Simulation summary

r²SCAN-D4//ωB97X-D3(BJ) gives gaseous Ir(O)H⁻ (doublet, anion of: hydridooxoiridium) an electronic spin-state splitting E_quartet − E_doublet of 0.53 eV.
B2GP-PLYP-D3(BJ)//ωB97X-D3(BJ) gives gaseous ZrCl(NMe2)⁻ (doublet, anion of: chloro(dimethylamido)zirconium) an electronic spin-state splitting E_quartet − E_doublet of 0.46 eV.
r²SCAN-D4//ωB97X-D3(BJ) predicts that gaseous MoCp(allyl)⁻ (doublet, anion of: (allyl)(cyclopentadienyl)molybdenum) (remark: a ground state's spin is unsure) has an electronic spin-state splitting E_quartet − E_doublet of 0.14 eV.
B2GP-PLYP-D3(BJ)//ωB97X-D3(BJ) predicts that gaseous Mo(CO)(PMe3)⁻ (doublet, anion of: carbonyl(trimethylphosphine)molybdenum) (remark: a ground state's spin is unsure) has an electronic spin-state splitting E_quartet − E_doublet of 0.16 eV.
B2GP-PLYP-D3(BJ)//ωB97X-D3(BJ) gives gaseous IrF2(OH)⁻ (doublet, anion of: difluoro(hydroxo)iridium) an electronic spin-state splitting E_quartet − E_doublet of 0.16 eV.
ωB97M-V//ωB97X-D3(BJ) gives gaseous Mo(O)MeCl⁻ (doublet, anion of: chloro(methyl)oxomolybdenum) an electronic spin-state splitting E_quartet − E_doublet of 0.26 eV.
PBE0-D3(BJ)//ωB97X-D3(BJ) predicts that gaseous TaS (name: tantalum monosulfide) (remark: a ground state's spin is unsure) has an electronic spin-state splitting E_quartet − E_doublet of -0.03 eV.
B2GP-PLYP-D3(BJ)//ωB97X-D3(BJ) predicts that gaseous Mo(NH2)4⁻ (doublet, anion of: tetraamidomolybdenum) (remark: a ground state's spin is unsure) has an electronic spin-state splitting E_quartet − E_doublet of 0.17 eV.
PBE0-D3(BJ)//ωB97X-D3(BJ) gives gaseous Mo(CO)2(NH3)⁻ (doublet, anion of: amminedicarbonylmolybdenum) an electronic spin-state splitting E_quartet − E_doublet of 0.17 eV.
PBE0-D3(BJ)//ωB97X-D3(BJ) predicts that gaseous NiCl2(py)⁺ (doublet, cation of: dichloro(pyridine)nickel) (remark: a ground state's spin is unsure) has an electronic spin-state splitting E_quartet − E_doublet of -0.17 eV.
r²SCAN-D4//ωB97X-D3(BJ) predicts that gaseous IrMeF (name: fluoro(methyl)iridium) (remark: a ground state's spin is unsure) has an electronic spin-state splitting E_quartet − E_doublet of 0.11 eV.
r²SCAN-D4//ωB97X-D3(BJ) gives gaseous RuH2(CO)⁺ (doublet, rearranged, cation of: carbonyldihydridoruthenium) (remark: a ground state's spin is unsure) an electronic spin-state splitting E_quartet − E_doublet of 0.17 eV.
B2GP-PLYP-D3(BJ)//ωB97X-D3(BJ) gives gaseous MoOFCl⁻ (doublet, anion of: chlorofluorooxomolybdenum) an electronic spin-state splitting E_quartet − E_doublet of 0.39 eV.
ωB97M-V//ωB97X-D3(BJ) gives gaseous CoCp(CO)(N2)⁺ (doublet, cation of: carbonyl(cyclopentadienyl)(dinitrogen)cobalt) an electronic spin-state splitting E_quartet − E_doublet of 0.46 eV.
ωB97M-V//ωB97X-D3(BJ) predicts that gaseous CrCl4⁺ (doublet, cation of: chromium tetrachloride) has an electronic spin-state splitting E_quartet − E_doublet of 0.56 eV.
PBE0-D3(BJ)//ωB97X-D3(BJ) gives gaseous W(CO)2(NH3)⁻ (doublet, anion of: amminedicarbonyltungsten) an electronic spin-state splitting E_quartet − E_doublet of 0.15 eV.
ωB97M-V//ωB97X-D3(BJ) predicts that gaseous TaF(NH2) (name: amidofluorotantalum) (remark: a ground state's spin is unsure) has an electronic spin-state splitting E_quartet − E_doublet of 0.19 eV.
ωB97M-V//ωB97X-D3(BJ) predicts that gaseous Mo(allyl)(CO)2 (name: (allyl)dicarbonylmolybdenum) (remark: a ground state's spin is unsure) has an electronic spin-state splitting E_quartet − E_doublet of 0.07 eV.
PBE0-D3(BJ)//ωB97X-D3(BJ) gives gaseous RuF4⁺ (doublet, cation of: ruthenium tetrafluoride) (remark: a ground state's spin is unsure) an electronic spin-state splitting E_quartet − E_doublet of 0.09 eV.
ωB97M-V//ωB97X-D3(BJ) gives gaseous RuO(OH) (name: hydroxooxoruthenium) (remark: a ground state's spin is unsure) an electronic spin-state splitting E_quartet − E_doublet of 0.35 eV.
ωB97M-V//ωB97X-D3(BJ) predicts that gaseous MoOCl(NEtMe)⁻ (doublet, anion of: chloro(ethylmethylamido)oxomolybdenum) has an electronic spin-state splitting E_quartet − E_doublet of 0.25 eV.
B2GP-PLYP-D3(BJ)//ωB97X-D3(BJ) predicts that gaseous TiMeCl⁻ (doublet, anion of: chloro(methyl)titanium) (remark: a ground state's spin is unsure; spin-contaminated) has an electronic spin-state splitting E_quartet − E_doublet of 0.04 eV.
PBE0-D3(BJ)//ωB97X-D3(BJ) gives gaseous FeBr(CO)3 (name: bromotricarbonyliron) (remark: a ground state's spin is unsure) an electronic spin-state splitting E_quartet − E_doublet of 0.06 eV.
r²SCAN-D4//ωB97X-D3(BJ) predicts that gaseous Nb(OMe)3⁻ (doublet, anion of: trimethoxoniobium) has an electronic spin-state splitting E_quartet − E_doublet of 0.06 eV.